{"formula": "C8H20Cu3N2O14P4", "sg": "P-1", "xc": "r2SCAN+rVV10", "elastic stiffness C45 [GPa]": -3.0, "elastic stiffness C46 [GPa]": -10.2, "elastic stiffness C56 [GPa]": 4.2}
{"formula": "LaAuGa4", "sg": "P21/m", "xc": "DFT (r2SCAN)", "remark": "metallic, and in good metals electrons carry most of the heat", "Pugh's ductility index (B/G)": 2.47, "longitudinal speed of sound [km s⁻¹]": 3.73, "transverse speed of sound [km s⁻¹]": 1.91, "average sound speed v_avg [km s⁻¹]": 2.14, "Debye characteristic temperature [K]": 235, "minimum lattice thermal conductivity κ_min [W/mK]": 0.57}